Computed values

Formula & Case & Theory & Remark & Relaxation volume in charge state 0 [Å³] & Strain derivative of the formation energy in charge state 0 under tensile biaxial strain in the (001) plane [meV/%] & ∂E$_{form}$/∂ε for [100] uniaxial loading with free lateral relaxation, tensile strain positive, charge 0 [meV/%] \\
\hline
m-hafnium(IV) oxide & Lu-Ta pair ($\mathrm{Lu_{Hf}}$–$\mathrm{Ta_{Hf}}$), most stable geometry for each charge state & HSEsol & not checked against measurements & 1.1 & -20 & -8 \\